Within PBEsol, a (1 0 1)-oriented Fe2RhZr3 surface (P4/mmm, tetragonal) (slab thickness = 12.0 Å) is found to have a total magnetic moment per atom of 0.11 μB/atom.
Within r2SCAN, a neutral Ga vacancy (site 1 of 3) in Ga3AlN3P (Pm) (32-atom cell, from the pure elements) is found to have a defect formation enthalpy ΔHf of 4.17 eV.
A neutral Si vacancy in Sc4Si3 (I-43d) (28-atom cell, Si-rich) was studied in PBEsol, where its defect formation enthalpy ΔHf equals 2.56 eV.
a (11-20)-oriented BiNiTe surface (P3m1, trigonal) (slab thickness = 16.0 Å) was studied in PBEsol, where its D(E) averaged from about 0.2 eV below to about 0.2 eV above EF equals 0.489 states/eV per atom.
Within PBEsol+D3, a neutral Te vacancy (V_Te) (site 1 of 6) in Cd4HgTe6Zn (Cm, monoclinic) (36-atom supercell, referenced to the pure elements) (remark: doubtful: it includes the strain energy of another functional's geometry) is found to have a defect formation enthalpy ΔHf of 2.99 eV.
Sn incorporated on the In sublattice (Sn_In) in Au2InMg3 (Pmc2_1, orthorhombic) (sublattice concentration 1/4) was studied in vdW-DF2 (remark: doubtful: it includes the strain energy of another functional's geometry), where its energy of substitution equals 0.15 eV.
Pb incorporated on the Na sublattice (Pb_Na) in Ag3NaSe4Zr (P-43m, cubic) (sublattice concentration 1/4) was studied in r2SCAN, where its lattice parameter a equals 6.332 Å, its mean dopant–neighbour distance over the 4 closest atoms equals 2.978 Å and its relative change in mean atomic volume equals 1.062 %.
a (10-10)-oriented Sc2TiZn6 surface (P6/mmm, hexagonal) (slab thickness = 6.4 Å) was studied in r2SCAN (remark: doubtful), where its spin polarization ratio near the Fermi energy equals -28.68 %.